Computed values

Si(111) with every top Si atom bearing a single H, etch step (*Si)SiH3 + HF(g) → *SiH + SiH3F(g) (HF breaking the last Si-Si back bond), 1.15 nm² cell
functional: transition-state theory on ωB97M-V//r2SCAN+rVV10
remark: r2SCAN+rVV10 missed its lab check on barriers
log10 of the rate of crossing the barrier in s⁻¹ (from the gas at 1 Torr, per free site, 25 °C): -21.6
log10 of the rate of crossing the barrier in s⁻¹ (from the gas at 1 Torr, per free site, 250 °C): -11.2
log10 of the rate of crossing the barrier in s⁻¹ (from the gas at 1 Torr, per free site, 600 °C): -5.6
log10 of the rate constant of crossing the barrier in s⁻¹ (from the adsorbed state, 25 °C): -14.4

H-covered Si(110) surface, apart from the reacting sites, reaction AsH3(g) → AsH2* + H* (dissociative adsorption) at two bonded surface atoms (bare Ge and bare Ge), 1.25 nm² cell
functional: transition-state theory on HSE06-D3(BJ)//r2SCAN+rVV10 with a ωB97M-V cluster correction
remark: r2SCAN+rVV10 missed its lab check on barriers
log10 of the rate of crossing the barrier in s⁻¹ (from the gas at 1 Torr, per free site, 400 °C): 0.9
log10 of the rate of crossing the barrier in s⁻¹ (from the gas at 1 Torr, per free site, 600 °C): 1.3
log10 of the rate of crossing the barrier in s⁻¹ (from the gas at 1 Torr, per free site, 800 °C): 1.6
log10 of the rate of crossing the barrier in s⁻¹ (from the gas at 1 Torr, per free site, 1000 °C): 1.8
log10 of the rate constant of crossing the barrier in s⁻¹ (from the adsorbed state, 400 °C): 6.2
log10 of the rate constant of crossing the barrier in s⁻¹ (from the adsorbed state, 600 °C): 7.6

H-covered Ge(111) with one adatom bound to each topmost Ge, etch step (*Ge)SiI3 + I2(g) → *GeI + SiI4(g) (I2 breaking the last Si-Ge back bond), 1.25 nm² cell
functional: transition-state theory on rev-vdW-DF2//r2SCAN+rVV10
remark: r2SCAN+rVV10 missed its lab check on barriers; a lower path may exist
log10 of the rate of crossing the barrier in s⁻¹ (from the gas at 1 Torr, per free site, 25 °C): -13.0
log10 of the rate of crossing the barrier in s⁻¹ (from the gas at 1 Torr, per free site, 250 °C): -6.6
log10 of the rate of crossing the barrier in s⁻¹ (from the gas at 1 Torr, per free site, 600 °C): -3.0
log10 of the rate constant of crossing the barrier in s⁻¹ (from the adsorbed state, 25 °C): -11.4
log10 of the rate constant of crossing the barrier in s⁻¹ (from the adsorbed state, 250 °C): -1.2
log10 of the rate constant of crossing the barrier in s⁻¹ (from the adsorbed state, 600 °C): 4.3

silanol-terminated SiO2(101) in the α-cristobalite structure, α_OH = 4.9 OH/nm² (single silanols only), reaction O-MoCl4* + GeH4 → O-MoHCl3* + GeH3Cl (ligand swap with a co-reactant; following O-H* + MoCl5 → O-MoCl4* + HCl; the grafted Mo is bonded to one O of the surface), 1.63 nm² cell
functional: transition-state theory on rev-vdW-DF2//r2SCAN+rVV10
remark: not checked against measurements
log10 of the rate of crossing the barrier in s⁻¹ (from the gas at 1 Torr, per free site, 100 °C): -7.1
log10 of the rate of crossing the barrier in s⁻¹ (from the gas at 1 Torr, per free site, 200 °C): -5.1
log10 of the rate of crossing the barrier in s⁻¹ (from the gas at 1 Torr, per free site, 300 °C): -3.8
log10 of the rate of crossing the barrier in s⁻¹ (from the gas at 1 Torr, per free site, 400 °C): -2.9